DFT results

Formula & Space group & Case & Method & Remark & Result \\
\hline
monoclinic TaWMo$_2$N$_4$ & C2, No. 5 & - & r2SCAN+SOC & - & density of states N(E) averaged over approximately E$_F$ ± 0.4 eV 0.502 states/eV per atom \\
HfTaS2Se2 & Cm & - & HISS & - & density of states N(E) averaged over approximately E$_F$ ± 0.4 eV 0.253 states/eV per atom \\
Ta2Pt3S2Se8 & P-1 & Sb substituting for Ta, 1 in 4 & r2SCAN+D3(BJ) & - & density of states N(E) averaged over approximately E$_F$ ± 0.4 eV 0.194 states/eV per atom \\
tetragonal Nb$_8$V & I4/mmm, No. 139 & W dopant on a Nb site ($\mathrm{W_{Nb}}$) (14-fold site), 12.5% W & hybrid DFT (HSE06) & - & density of states N(E) averaged over approximately E$_F$ ± 0.4 eV 1.060 states/eV per atom \\
triclinic Ti$_2$WMoC$_3$ & P1, No. 1 & - & r2SCAN+SOC & - & density of states N(E) averaged over approximately E$_F$ ± 0.4 eV 0.348 states/eV per atom \\
ScHfZr6 & Amm2 & neutral Sc vacancy, 32-atom cell & r2SCAN+D3(BJ)-ATM+SOC & - & density of states N(E) averaged over approximately E$_F$ ± 0.4 eV 0.970 states/eV per atom \\
Mo$_2$TiWTe$_8$ & P$\bar{6}$m2, no. 187 & - & DFT (r2SCAN) & - & density of states N(E) averaged over approximately E$_F$ ± 0.4 eV 0.228 states/eV per atom \\
tetragonal Ti$_2$FeRh$_5$B$_2$ & P4/mbm, No. 127 & neutral vacant Rh site ($\mathrm{Va_{Rh}}$) (4-fold site), 40-atom cell & DFT (r2SCAN) & doubtful: the cells may be in different spin or electronic states, so their differences needn't come from the stated change & density of states N(E) averaged over approximately E$_F$ ± 0.4 eV 0.594 states/eV per atom; spin polarization ratio near the Fermi energy -8.09 %; total magnetization of the cell 20.16 μB \\
monoclinic Ta$_2$WGe$_3$Si$_3$ & C2, No. 5 & neutral Si-on-Ge antisite ($\mathrm{Si_{Ge}}$) (14-fold site), 27-atom cell & DFT (PBEsol) & - & density of states N(E) averaged over approximately E$_F$ ± 0.4 eV 0.304 states/eV per atom \\
tetragonal Y$_2$AuZn$_3$Ga$_4$ & P$\bar{4}$m2, No. 115 & neutral interstitial C ($\mathrm{C_{i}}$), 30-atom cell & DFT (r2SCAN) & - & density of states N(E) averaged over approximately E$_F$ ± 0.4 eV 0.307 states/eV per atom \\
monoclinic YPd$_6$Cu$_6$ & C2/m, No. 12 & Cd dopant on a Pd site ($\mathrm{Cd_{Pd}}$) (site 3 of 3), 1 in 12 & hybrid DFT (HSE06) & - & density of states N(E) averaged over approximately E$_F$ ± 0.4 eV 0.258 states/eV per atom \\
Cr23C6 & Fm-3m & Zr substituting for Cr (12-fold site), 1 in 23 & HSEsol & - & density of states N(E) averaged over approximately E$_F$ ± 0.4 eV 0.482 states/eV per atom \\